We ran r²SCAN+rVV10 on lanthanum-doped HfO₂, antipolar orthorhombic phase (Pbca), 6.25% of cation sites doped, 1.56% of oxygen sites vacant as compensation (coherent with the (001) plane of the polar phase at -1% biaxial strain, in its own most stable orientation, one SQS supercell (Hf₃₀La₂O₆₃)) and found that its average AIM (Bader) charge of La is 2.13 e, its average AIM (Bader) charge of Hf is 2.72 e and its average AIM (Bader) charge of O is -1.36 e.
When the polar Pca2₁ phase of HfO₂ with 12.5 cat.% La and compensating vacancies on 3.12% of O sites (coherent with the (001) plane of the polar phase at 0% biaxial strain, in its own most stable orientation, one SQS supercell (Hf₂₈La₄O₆₂)) is calculated with r²SCAN+rVV10, the average AIM (Bader) charge of La is 2.15 e, the average AIM (Bader) charge of Hf is 2.72 e and the average AIM (Bader) charge of O is -1.37 e.